Computed values

crystal & symmetry & case & theory & result \\
\hline
hexagonal MnSb & - & (0001) facet, terminated by a half-occupied layer of Mn over Sb & r2SCAN meta-GGA & surface energy σ 0.99 J/m^2 \\
cubic ordered In0.875Al0.125As & F-43m & Mg at the In position (MgIn), 24g (0.0, 0.25, 0.25) & HSE06 hybrid DFT & acceptor ionization energy (0/-) 0.04 eV; acceptor level (0/-) below Ec 0.66 eV \\